WVO₄ in P4̄2₁m, substitutional Nb on the W site, dopant: Nb, 25% by PBEsol -> N(E) within ~0.4 eV of E_F 0.401 states/eV per atom, spin polarisation near the Fermi level 10.36 %, maximum site-projected spin moment 1.226 μB
GaAl₇N₈ in Fmm2, neutral Al monovacancy (site 2 of 4), 48-atom supercell by PBEsol+SOC (remark: doubtful: the moment doesn't fit the electron count, so bands are partly filled on this k-mesh) -> net μ_spin per cell 1.621 μB, maximum site-projected spin moment 0.231 μB, max. abs. orbital moment on a single atom 0.001 μB
MgMoN₂ in P6₃/mmc, (112̄0) face, 5.8 Å thick film by HSE06 (remark: doubtful: it includes the strain energy of another functional's geometry) -> specific surface energy 3.38 J m-2
Ti₇WC₆N₂ in Pm, substitutional Hf on the Ti site (site 1 of 7), 1/14 substitution by PET-OMAD-S (machine-learned potential) -> substitution energy E_sub 0.22 eV